DFT results

## RuCo4Al5 in P4/mmm
DFT (PBEsol) results
remark: without LO-TO splitting
top zone-centre optical mode: 419 cm⁻¹

## YScZn2 in P4/mmm
DFT-LDA results
heat of formation: -0.4 eV/atom

## Hf3Si3N8 in No. 166
HISS+SOC results
remark: without LO-TO splitting
top zone-centre optical mode: 961 cm⁻¹

## Sb4S4I3Cl in No. 8, at the lattice parameters of Sb4Se4I3Cl
rVV10 results
remark: without LO-TO splitting
top zone-centre optical mode: 236 cm⁻¹

## Al4NP3 in No. 115
ωB97X results
theoretical min. direct gap: 6.513 eV

## CuAuRb2Se2 in No. 12
SevenNet-0 (machine-learned potential) results
mean atomic volume: 35 Å^3/atom

## Cd2OS in No. 156, at p = 2 GPa
r2SCANh results
theoretical VBM–CBM gap: 0.5 eV

## FeCr2S4 in C2/m, -2.4% biaxial strain in the (001) plane, other dimensions held
SevenNet-0 (machine-learned potential) results
lowest zone-center optical phonon frequency (negative if imaginary): 92.59 cm⁻¹